Formula & Space group & Case & Functional & Result \\
\hline
GaAlP$_{2}$ & P6$_{3}$mc, hexagonal & - & r²SCAN+D3(BJ) & formation energy -0.3 eV/atom \\
HfMo$_{2}$SnS$_{8}$ & P2/m, monoclinic & at p = 4 GPa & r²SCAN+rVV10 & lattice constant a 5.912 Å; lattice constant b 3.419 Å; lattice constant c 11.12 Å; density 5.508 g/cm³; mean distance to the nearest neighbour 2.465 Å; mean distance from the Hf site to its 6 nearest neighbours 2.492 Å \\
Zr$_{6}$CuSn & Pm$\bar{3}$, cubic & - & DFT-r2SCAN & density of states within about 0.2 eV of the Fermi level 0.683 states/eV per atom; shear modulus (Hill average) 56.59 GPa; Young's modulus (Hill average) 143.8 GPa; elastic constant C11 205.3 GPa; elastic constant C12 53.99 GPa; elastic constant C44 46.52 GPa \\
Mo2RhNi & P4/mmm & - & MACE-MPA-0 (machine-learned potential) & lowest optical phonon at the zone centre (negative if imaginary) 116.3 cm⁻¹ \\